First-principles data

A surface Si atom (bonded to H and 3 N; 0.3 Å below the adsorbate-free surface's top heavy atom) beside reacted SiH3(NiPr2) (split into C6H14NSi (on N and Si), H (on Si) and 2 × H (on N)) on bare β-Si3N4(0001) (coverage 0.67 per nm²) was studied in HSE06 ΔSCF on r²SCAN+rVV10 geometries (remark: its lab check passed, but had no case like this; the surface is metastable, as it has a lower form; other products may be lower), where its core-level Si 2p3/2 binding energy (from the vacuum level of the adsorbate-free surface, calibrated to one measured line) equals 106.91 eV and its core-level Si 2p3/2 binding-energy shift (relative to the substrate's own line) equals 0.10 eV.

Within r²SCAN ΔSCF on r²SCAN+rVV10 geometries, a Si atom (in C4H12NSi; bonded to 2 H and N, and to Si of the surface) of the adsorbed product of the step Si-H* + SiH2(NEt2)2 → Si-SiH2(NEt2)* + HNEt2 on Si<sub>0.5</sub>Ge<sub>0.5</sub>(100)(2×1) surface with one hydrogen atom bonded to each end of every dimer (surface coverage 0.82 nm⁻²) (remark: its lab check passed, but had no case like this; one random arrangement of the alloy; the product may have lower forms) is found to have a core-level Si 2p3/2 binding energy (from the vacuum level of the adsorbate-free surface, calibrated to one measured line) of 104.88 eV, a core-level Si 2p3/2 binding-energy shift (relative to the substrate's own line) of 0.93 eV, an initial-state part of the Si 2p3/2 shift (relative to the substrate's own line) of -0.24 eV and a final-state (screening) part of the Si 2p3/2 shift (relative to the substrate's own line) of 1.17 eV.

A surface Si atom (bonded to H and 2 O, and to O of the adsorbate; 0.4 Å above the adsorbate-free surface's top heavy atom) beside adsorbed atomic O on α-cristobalite SiO2(101) with 4.9 Si-H per nm² (coverage 0.61 per nm²) was studied in HSE06 ΔSCF on r²SCAN+rVV10 geometries (remark: its lab check passed, but had no case like this; at best metastable, as a reacted form is lower; a bond of the surface opens), where its core-level Si 2p3/2 binding energy (from the vacuum level of the adsorbate-free surface, calibrated to one measured line) equals 108.08 eV and its core-level Si 2p3/2 binding-energy shift (relative to the substrate's own line) equals -0.28 eV.

A surface Si atom (bonded to 3 Co and 3 Si, and to W of the adsorbate; level with the adsorbate-free surface's top heavy atom) beside reacted WCl6 (split into Cl5W (on Co and Si) and Cl (on Si)) on CoSi<sub>2</sub>(111) (bare, Si-Co-Si termination) (surface coverage 0.91 nm⁻²) was studied in RPBE ΔSCF on r²SCAN+rVV10 geometries (remark: its lab check passed, but had no case like this; other products may be lower), where its core-level Si 2p3/2 binding energy (from the Fermi level, calibrated to one measured line) equals 98.84 eV and its core-level Si 2p3/2 binding-energy shift (relative to the substrate's own line) equals -0.66 eV.